{"compound": "Al2 Li1 Ni1", "space_group": "Fm-3m, no. 225", "system": "element: Li", "method": "PBEsol, harmonic", "lowest zone-centre optic phonon wavenumber calculated with PBEsol (negative when imaginary) [1/cm]": 221, "highest Γ-point phonon frequency without LO-TO splitting (PBEsol) [1/cm]": 486, "PBEsol-calculated frequency of the lowest-lying cell-doubling phonon (negative for an unstable mode) [1/cm]": 137, "most negative phonon frequency (PBEsol, 0 if no imaginary modes) [1/cm]": 0, "upper edge of the PBEsol phonon spectrum [1/cm]": 511, "PBEsol mean phonon frequency ⟨ω⟩ [1/cm]": 288}
{"compound": "C2 K1 O6 Sm1", "space_group": "R-3, no. 148", "method": "PBEsol, harmonic", "lowest zone-centre optic phonon wavenumber calculated with PBEsol (negative when imaginary) [1/cm]": 65, "highest Γ-point phonon frequency without LO-TO splitting (PBEsol) [1/cm]": 1420, "PBEsol-calculated frequency of the lowest-lying cell-doubling phonon (negative for an unstable mode) [1/cm]": -12, "upper edge of the PBEsol phonon spectrum [1/cm]": 1544}
{"compound": "Zr3AsSe3", "space_group": "P63/m", "method": "PBEsol, harmonic", "lowest zone-centre optic phonon wavenumber calculated with PBEsol (negative when imaginary) [1/cm]": 74, "highest Γ-point phonon frequency without LO-TO splitting (PBEsol) [1/cm]": 263, "PBEsol-calculated frequency of the lowest-lying cell-doubling phonon (negative for an unstable mode) [1/cm]": 28, "most negative phonon frequency (PBEsol, 0 if no imaginary modes) [1/cm]": 0, "upper edge of the PBEsol phonon spectrum [1/cm]": 270, "PBEsol mean phonon frequency ⟨ω⟩ [1/cm]": 164}
{"compound": "Co1 F4 Mn1", "space_group": "R-3m, no. 166", "method": "PBEsol, harmonic", "lowest zone-centre optic phonon wavenumber calculated with PBEsol (negative when imaginary) [1/cm]": 129, "highest Γ-point phonon frequency without LO-TO splitting (PBEsol) [1/cm]": 358, "PBEsol-calculated frequency of the lowest-lying cell-doubling phonon (negative for an unstable mode) [1/cm]": -53, "most negative phonon frequency (PBEsol, 0 if no imaginary modes) [1/cm]": -53, "upper edge of the PBEsol phonon spectrum [1/cm]": 430}
{"compound": "Au2 Nb1", "space_group": "P6/mmm, no. 191", "system": "element: Au", "method": "PBEsol, harmonic", "lowest zone-centre optic phonon wavenumber calculated with PBEsol (negative when imaginary) [1/cm]": 58, "highest Γ-point phonon frequency without LO-TO splitting (PBEsol) [1/cm]": 177, "PBEsol-calculated frequency of the lowest-lying cell-doubling phonon (negative for an unstable mode) [1/cm]": 47, "most negative phonon frequency (PBEsol, 0 if no imaginary modes) [1/cm]": 0, "upper edge of the PBEsol phonon spectrum [1/cm]": 200, "PBEsol mean phonon frequency ⟨ω⟩ [1/cm]": 134}
{"compound": "Mo1 Zn2", "space_group": "Fd-3m, no. 227", "system": "element: Zn", "method": "PBEsol, harmonic", "lowest zone-centre optic phonon wavenumber calculated with PBEsol (negative when imaginary) [1/cm]": 101, "highest Γ-point phonon frequency without LO-TO splitting (PBEsol) [1/cm]": 376, "PBEsol-calculated frequency of the lowest-lying cell-doubling phonon (negative for an unstable mode) [1/cm]": 99, "most negative phonon frequency (PBEsol, 0 if no imaginary modes) [1/cm]": 0, "upper edge of the PBEsol phonon spectrum [1/cm]": 376, "PBEsol mean phonon frequency ⟨ω⟩ [1/cm]": 182}
{"compound": "Ge1 Hf1", "space_group": "Cmcm, no. 63", "system": "element: Ge", "method": "PBEsol, harmonic", "lowest zone-centre optic phonon wavenumber calculated with PBEsol (negative when imaginary) [1/cm]": 82, "highest Γ-point phonon frequency without LO-TO splitting (PBEsol) [1/cm]": 243, "PBEsol-calculated frequency of the lowest-lying cell-doubling phonon (negative for an unstable mode) [1/cm]": 58, "most negative phonon frequency (PBEsol, 0 if no imaginary modes) [1/cm]": 0, "upper edge of the PBEsol phonon spectrum [1/cm]": 253, "PBEsol mean phonon frequency ⟨ω⟩ [1/cm]": 157}
{"compound": "BaHoMn2O6", "space_group": "P4/mmm", "method": "PBEsol, harmonic", "lowest zone-centre optic phonon wavenumber calculated with PBEsol (negative when imaginary) [1/cm]": -96, "highest Γ-point phonon frequency without LO-TO splitting (PBEsol) [1/cm]": 682, "PBEsol-calculated frequency of the lowest-lying cell-doubling phonon (negative for an unstable mode) [1/cm]": -188, "most negative phonon frequency (PBEsol, 0 if no imaginary modes) [1/cm]": -188, "upper edge of the PBEsol phonon spectrum [1/cm]": 706}
{"compound": "F3 Li4 O2", "space_group": "R-3m, no. 166", "method": "PBEsol, harmonic", "lowest zone-centre optic phonon wavenumber calculated with PBEsol (negative when imaginary) [1/cm]": 116, "highest Γ-point phonon frequency without LO-TO splitting (PBEsol) [1/cm]": 1291, "PBEsol-calculated frequency of the lowest-lying cell-doubling phonon (negative for an unstable mode) [1/cm]": 63, "most negative phonon frequency (PBEsol, 0 if no imaginary modes) [1/cm]": 0, "upper edge of the PBEsol phonon spectrum [1/cm]": 1291, "PBEsol mean phonon frequency ⟨ω⟩ [1/cm]": 335}
{"compound": "Li4 O5 U1", "space_group": "I4/m, no. 87", "method": "PBEsol, harmonic", "lowest zone-centre optic phonon wavenumber calculated with PBEsol (negative when imaginary) [1/cm]": 190, "highest Γ-point phonon frequency without LO-TO splitting (PBEsol) [1/cm]": 705, "PBEsol-calculated frequency of the lowest-lying cell-doubling phonon (negative for an unstable mode) [1/cm]": 76, "most negative phonon frequency (PBEsol, 0 if no imaginary modes) [1/cm]": 0, "upper edge of the PBEsol phonon spectrum [1/cm]": 753, "PBEsol mean phonon frequency ⟨ω⟩ [1/cm]": 332}
{"compound": "Ge2 Ir2 Sr1", "space_group": "I4/mmm, no. 139", "system": "element: Ge", "method": "PBEsol, harmonic", "lowest zone-centre optic phonon wavenumber calculated with PBEsol (negative when imaginary) [1/cm]": 118, "highest Γ-point phonon frequency without LO-TO splitting (PBEsol) [1/cm]": 252, "PBEsol-calculated frequency of the lowest-lying cell-doubling phonon (negative for an unstable mode) [1/cm]": 59, "most negative phonon frequency (PBEsol, 0 if no imaginary modes) [1/cm]": 0, "upper edge of the PBEsol phonon spectrum [1/cm]": 253, "PBEsol mean phonon frequency ⟨ω⟩ [1/cm]": 157}
{"compound": "CsCl-type CaPd", "method": "PBEsol, harmonic", "lowest zone-centre optic phonon wavenumber calculated with PBEsol (negative when imaginary) [1/cm]": 161, "highest Γ-point phonon frequency without LO-TO splitting (PBEsol) [1/cm]": 161, "PBEsol-calculated frequency of the lowest-lying cell-doubling phonon (negative for an unstable mode) [1/cm]": 40, "most negative phonon frequency (PBEsol, 0 if no imaginary modes) [1/cm]": 0, "upper edge of the PBEsol phonon spectrum [1/cm]": 239, "PBEsol mean phonon frequency ⟨ω⟩ [1/cm]": 123}
{"compound": "As4 Ca1 Zr3", "space_group": "Pm-3m, no. 221", "system": "element: Zr", "method": "PBEsol, harmonic", "lowest zone-centre optic phonon wavenumber calculated with PBEsol (negative when imaginary) [1/cm]": 83, "highest Γ-point phonon frequency without LO-TO splitting (PBEsol) [1/cm]": 311, "PBEsol-calculated frequency of the lowest-lying cell-doubling phonon (negative for an unstable mode) [1/cm]": 62, "most negative phonon frequency (PBEsol, 0 if no imaginary modes) [1/cm]": 0, "upper edge of the PBEsol phonon spectrum [1/cm]": 313, "PBEsol mean phonon frequency ⟨ω⟩ [1/cm]": 168}
{"compound": "Nb2 Sn1", "space_group": "Pnma, no. 62", "system": "element: Sn", "method": "PBEsol, harmonic", "lowest zone-centre optic phonon wavenumber calculated with PBEsol (negative when imaginary) [1/cm]": 89, "highest Γ-point phonon frequency without LO-TO splitting (PBEsol) [1/cm]": 238, "PBEsol-calculated frequency of the lowest-lying cell-doubling phonon (negative for an unstable mode) [1/cm]": 49, "most negative phonon frequency (PBEsol, 0 if no imaginary modes) [1/cm]": 0, "upper edge of the PBEsol phonon spectrum [1/cm]": 242, "PBEsol mean phonon frequency ⟨ω⟩ [1/cm]": 164}
{"compound": "rock-salt silver(I,III) oxide", "method": "PBEsol, harmonic", "lowest zone-centre optic phonon wavenumber calculated with PBEsol (negative when imaginary) [1/cm]": 364, "highest Γ-point phonon frequency without LO-TO splitting (PBEsol) [1/cm]": 364, "PBEsol-calculated frequency of the lowest-lying cell-doubling phonon (negative for an unstable mode) [1/cm]": -272, "most negative phonon frequency (PBEsol, 0 if no imaginary modes) [1/cm]": -272, "upper edge of the PBEsol phonon spectrum [1/cm]": 382}
{"compound": "Ac1 In5 Rh1", "space_group": "P4/mmm, no. 123", "system": "element: In", "method": "PBEsol, harmonic", "lowest zone-centre optic phonon wavenumber calculated with PBEsol (negative when imaginary) [1/cm]": 58, "highest Γ-point phonon frequency without LO-TO splitting (PBEsol) [1/cm]": 173, "PBEsol-calculated frequency of the lowest-lying cell-doubling phonon (negative for an unstable mode) [1/cm]": 25, "most negative phonon frequency (PBEsol, 0 if no imaginary modes) [1/cm]": 0, "upper edge of the PBEsol phonon spectrum [1/cm]": 176, "PBEsol mean phonon frequency ⟨ω⟩ [1/cm]": 103}
{"compound": "Ag2 As2 Ba1", "space_group": "I4/mmm, no. 139", "system": "element: Ba", "method": "PBEsol, harmonic", "lowest zone-centre optic phonon wavenumber calculated with PBEsol (negative when imaginary) [1/cm]": -21, "highest Γ-point phonon frequency without LO-TO splitting (PBEsol) [1/cm]": 174, "PBEsol-calculated frequency of the lowest-lying cell-doubling phonon (negative for an unstable mode) [1/cm]": -26, "most negative phonon frequency (PBEsol, 0 if no imaginary modes) [1/cm]": -26, "upper edge of the PBEsol phonon spectrum [1/cm]": 174}
{"compound": "Ti3Mo2Zn", "space_group": "P-3m1", "method": "PBEsol, harmonic", "lowest zone-centre optic phonon wavenumber calculated with PBEsol (negative when imaginary) [1/cm]": 150, "highest Γ-point phonon frequency without LO-TO splitting (PBEsol) [1/cm]": 298, "PBEsol-calculated frequency of the lowest-lying cell-doubling phonon (negative for an unstable mode) [1/cm]": 76, "most negative phonon frequency (PBEsol, 0 if no imaginary modes) [1/cm]": 0, "upper edge of the PBEsol phonon spectrum [1/cm]": 298, "PBEsol mean phonon frequency ⟨ω⟩ [1/cm]": 185}
{"compound": "Li3UO4", "space_group": "I4/mmm", "method": "PBEsol, harmonic", "lowest zone-centre optic phonon wavenumber calculated with PBEsol (negative when imaginary) [1/cm]": 171, "highest Γ-point phonon frequency without LO-TO splitting (PBEsol) [1/cm]": 598, "PBEsol-calculated frequency of the lowest-lying cell-doubling phonon (negative for an unstable mode) [1/cm]": 66, "most negative phonon frequency (PBEsol, 0 if no imaginary modes) [1/cm]": 0, "upper edge of the PBEsol phonon spectrum [1/cm]": 749, "PBEsol mean phonon frequency ⟨ω⟩ [1/cm]": 312}
{"compound": "zirconium monogermanide (ZrGe)", "space_group": "Fm-3m, no. 225", "system": "element: Ge", "method": "PBEsol, harmonic", "lowest zone-centre optic phonon wavenumber calculated with PBEsol (negative when imaginary) [1/cm]": 252, "highest Γ-point phonon frequency without LO-TO splitting (PBEsol) [1/cm]": 252, "PBEsol-calculated frequency of the lowest-lying cell-doubling phonon (negative for an unstable mode) [1/cm]": 98, "most negative phonon frequency (PBEsol, 0 if no imaginary modes) [1/cm]": 0, "upper edge of the PBEsol phonon spectrum [1/cm]": 252, "PBEsol mean phonon frequency ⟨ω⟩ [1/cm]": 181}
{"compound": "lithium zinc antimonide (LiZnSb)", "space_group": "F-43m, no. 216", "system": "element: Sb", "method": "PBEsol, harmonic", "lowest zone-centre optic phonon wavenumber calculated with PBEsol (negative when imaginary) [1/cm]": 179, "highest Γ-point phonon frequency without LO-TO splitting (PBEsol) [1/cm]": 250, "PBEsol-calculated frequency of the lowest-lying cell-doubling phonon (negative for an unstable mode) [1/cm]": 50, "most negative phonon frequency (PBEsol, 0 if no imaginary modes) [1/cm]": 0, "upper edge of the PBEsol phonon spectrum [1/cm]": 321, "PBEsol mean phonon frequency ⟨ω⟩ [1/cm]": 170}
{"compound": "P1 Rh1 Th1", "space_group": "I41md, no. 109", "method": "PBEsol, harmonic", "lowest zone-centre optic phonon wavenumber calculated with PBEsol (negative when imaginary) [1/cm]": 51, "highest Γ-point phonon frequency without LO-TO splitting (PBEsol) [1/cm]": 368, "PBEsol-calculated frequency of the lowest-lying cell-doubling phonon (negative for an unstable mode) [1/cm]": 12, "most negative phonon frequency (PBEsol, 0 if no imaginary modes) [1/cm]": 0, "upper edge of the PBEsol phonon spectrum [1/cm]": 375, "PBEsol mean phonon frequency ⟨ω⟩ [1/cm]": 164}
{"compound": "Li3La", "space_group": "Cmcm", "system": "element: La", "method": "PBEsol, harmonic", "lowest zone-centre optic phonon wavenumber calculated with PBEsol (negative when imaginary) [1/cm]": 26, "highest Γ-point phonon frequency without LO-TO splitting (PBEsol) [1/cm]": 322, "PBEsol-calculated frequency of the lowest-lying cell-doubling phonon (negative for an unstable mode) [1/cm]": -43, "most negative phonon frequency (PBEsol, 0 if no imaginary modes) [1/cm]": -43, "upper edge of the PBEsol phonon spectrum [1/cm]": 324}
{"compound": "BaAu4In4", "space_group": "I422", "system": "element: Ba", "method": "PBEsol, harmonic", "lowest zone-centre optic phonon wavenumber calculated with PBEsol (negative when imaginary) [1/cm]": -27, "highest Γ-point phonon frequency without LO-TO splitting (PBEsol) [1/cm]": 187, "PBEsol-calculated frequency of the lowest-lying cell-doubling phonon (negative for an unstable mode) [1/cm]": -37, "most negative phonon frequency (PBEsol, 0 if no imaginary modes) [1/cm]": -37, "upper edge of the PBEsol phonon spectrum [1/cm]": 188}